{"compound": "YAuO", "space_group": "P4/nmm, tetragonal", "method": "DFT (PBEsol)", "formation energy per atom [eV/atom]": -2.28}
{"compound": "Ba3Sr2In4", "space_group": "P-3m1, trigonal", "system": "(10-11) slab, 13.8 Å slab", "method": "DFT (r2SCAN)", "E_vac − E_F [eV]": 2.26}